First-principles data

| Compound | Symmetry | Case | Theory | Result |
|---|---|---|---|---|
| Rb4OBr2 | I4/mmm | (100)-oriented surface, film thickness 8.1 Å | HSE03 | calculated smallest direct gap 1.244 eV |
| ZrNiAuAl | P-3m1 | (10-10)-oriented surface, film thickness 7.4 Å | r2SCAN | work function 4.0 eV |